Simulation summary

r2SCAN+rVV10 run on bare Al(111), Pt atom (in C3H9Pt; bonded to 3 C, and to 4 Al of the surface) of reacted Pt(MeCp)Me3 (split into C3H9Pt (on Al) and C6H7 (on Al)), coverage 0.91 per nm² (remark: other products may be lower) finished: d_min(Pt–C) = 2.13 Å, Pt-C bond length (max) = 2.20 Å, length of the shortest bond from platinum to surface aluminum = 2.52 Å, longest Pt–Al bond length to the surface = 2.62 Å, perpendicular height above the outermost heavy atom of the adsorbate-free substrate = 2.0 Å